* vapor-phase SbO(OH)2 splitting into neutral SbO(OH) and OH fragments: ωB97M-V//ωB97X-D3(BJ) (remark: not checked against measurements) bond strength (BDE, 0 K) 1.93 eV
* the gas-phase dissociation CHF2CF2CH2F → CHF2CF2CH2 + F, parent molecule: 1,1,2,2,3-pentafluoropropane: CCSD(T)//ωB97X-D3(BJ) (remark: not checked against measurements) bond strength (BDE, 0 K) 4.66 eV
* vapor-phase WCl5(NH2) splitting into neutral WCl5 and NH2 fragments: r²SCAN-D4//ωB97X-D3(BJ) (remark: not checked against measurements) bond strength (BDE, 0 K) 2.39 eV
* vapor-phase CHF2OCH3 splitting into neutral CHF2 and OCH3 fragments, parent molecule: difluoromethyl methyl ether: r²SCAN-D4//ωB97X-D3(BJ) (remark: not checked against measurements) bond strength (BDE, 0 K) 3.95 eV
* gas-phase dissociation AlMe3(SMe2) → AlMe3 + Me2S: ωB97M-V//ωB97X-D3(BJ) (remark: not checked against measurements) bond strength (BDE, 0 K) 0.71 eV
* cleavage of the SbH–Cl bond in gas-phase SbHCl: B2GP-PLYP-D3(BJ)//ωB97X-D3(BJ) (remark: not checked against measurements) bond strength (BDE, 0 K) 3.09 eV
* cleavage of the GeH2Cl–Cl bond in gas-phase GeH2Cl2: CCSD(T)//ωB97X-D3(BJ) (remark: not checked against measurements) bond strength (BDE, 0 K) 4.08 eV
* gas-phase dissociation nPrCHO → CH3CH2CHCHO + H, parent molecule: butanal: PBE0-D3(BJ)//ωB97X-D3(BJ) (remark: not checked against measurements) bond strength (BDE, 0 K) 3.62 eV
* the gas-phase dissociation RuF(OH) → Ru(OH) + F: CCSD(T)//ωB97X-D3(BJ) (remark: not checked against measurements) bond strength (BDE, 0 K) 5.27 eV
* gas-phase dissociation WO2(NMe2) → WO2 + NMe2: B2GP-PLYP-D3(BJ)//ωB97X-D3(BJ) (remark: not checked against measurements) bond strength (BDE, 0 K) 4.44 eV
* gas-phase dissociation SnCl2(OEt) → SnCl(OEt) + Cl: ωB97M-V//ωB97X-D3(BJ) (remark: not checked against measurements) bond strength (BDE, 0 K) 1.81 eV
* cleavage of the OsOF–O bond in gas-phase OsO2F: r²SCAN-D4//ωB97X-D3(BJ) (remark: not checked against measurements) bond strength (BDE, 0 K) 6.79 eV
* dissociation of gaseous PS into P and S atoms: ωB97M-V//ωB97X-D3(BJ) (remark: not checked against measurements) bond strength (BDE, 0 K) 4.61 eV
* gas-phase dissociation Mo(C4H6) → Mo + 1,3-C4H6, ligand: butadiene: PBE0-D3(BJ)//ωB97X-D3(BJ) (remark: not checked against measurements; a ground state's spin is unsure) bond strength (BDE, 0 K) 1.18 eV
* gas-phase dissociation AlMe2(dmp) → AlMe2 + dmp, dmp: 3-dimethylaminopropyl: PBE0-D3(BJ)//ωB97X-D3(BJ) (remark: not checked against measurements) bond strength (BDE, 0 K) 4.19 eV
* cleavage of the SbH2–Cl bond in gas-phase SbH2Cl: r²SCAN-D4//ωB97X-D3(BJ) (remark: not checked against measurements) bond strength (BDE, 0 K) 3.20 eV
* vapor-phase BF3(OH2) splitting into neutral BF3 and H2O fragments: B2GP-PLYP-D3(BJ)//ωB97X-D3(BJ) (remark: not checked against measurements) bond strength (BDE, 0 K) 0.28 eV
* gas-phase dissociation AlMeCl2 → AlMeCl + Cl: B2GP-PLYP-D3(BJ)//ωB97X-D3(BJ) (remark: not checked against measurements) bond strength (BDE, 0 K) 5.05 eV
* cleavage of the NO3–H bond in gas-phase HNO3, parent molecule: nitric acid: r²SCAN-D4//ωB97X-D3(BJ) (remark: not checked against measurements) bond strength (BDE, 0 K) 3.98 eV
* cleavage of the SiCl2I–Br bond in gas-phase SiCl2BrI: CCSD(T)//ωB97X-D3(BJ) (remark: not checked against measurements) bond strength (BDE, 0 K) 3.78 eV
* the gas-phase dissociation GeMe2(OMe) → GeMe2 + OCH3: ωB97M-V//ωB97X-D3(BJ) (remark: not checked against measurements; a structure keeps a stray imaginary mode) bond strength (BDE, 0 K) 2.56 eV
* vapor-phase Ca(OH)2 splitting into neutral Ca(OH) and OH fragments: r²SCAN-D4//ωB97X-D3(BJ) (remark: not checked against measurements) bond strength (BDE, 0 K) 4.54 eV
* gas-phase dissociation SiH(OEt)2 → SiH(OEt) + OEt: r²SCAN-D4//ωB97X-D3(BJ) (remark: not checked against measurements; a structure keeps a stray imaginary mode) bond strength (BDE, 0 K) 3.38 eV
* gas-phase dissociation ZrCl3(NEtMe) → ZrCl2(NEtMe) + Cl: PBE0-D3(BJ)//ωB97X-D3(BJ) (remark: not checked against measurements) bond strength (BDE, 0 K) 4.99 eV